Calculated properties

compound	system	theory	remark	result
ferroelectric Pca21-phase HfO2 with uncompensated V_O (3.12% of O sites)	(111) film, in-plane strain +2% (biaxial), Hf32O62 cell, uniform P → −P with polar and spacer layers swapped	r2SCAN+rVV10	another path to the same state is lower	average volume per cation in the transition-state structure 35.19 Å^3; computed energy gap (at the transition state) 1.8 eV
interstitial H near the interface of SiO2 on Si0.5Ge0.5(001) strained to Si	8.6 Å into the Si0.5Ge0.5 from interface 1, bonded to 1 Ge + 1 Si at charge +1, bonded to 1 Si at charge -1	HSE06	one site in one model; shallow levels aren't counted; includes a wider rearrangement of the stack	charge state with minimum formation energy at the Si0.5Ge0.5 VBM 1 e; equilibrium charge state with EF at the conduction band edge of Si0.5Ge0.5 -1 e
BH on Rh(100)	-	r2SCAN+rVV10//rev-vdW-DF2	the same calculation in rev-vdW-DF2 missed its lab check; some starts fell apart, so it may be short-lived	energy of formation from BH3(g) and H2(g) -2.75 eV
fluorinated wurtzite ZnO(10-10), with 11.9 F per nm²	ligand transfer F* + SiHCl3 → Cl* + SiHFCl2, which hands Cl to a top Zn atom (originally bonded to 4 F and 1 O), 1.34 nm² cell	ωB97M-V//r2SCAN+rVV10	not checked against measurements; includes a rearrangement after desorption; the by-product is still bonded; the ligand ends on another atom; the surface is metastable, as it has a lower form	ΔE_des of the gaseous product -0.76 eV